[HSE06] NaLi2AgI4 (I-42m), -1.5% uniaxial strain along [110]: calculated band gap Eg = 4.20 eV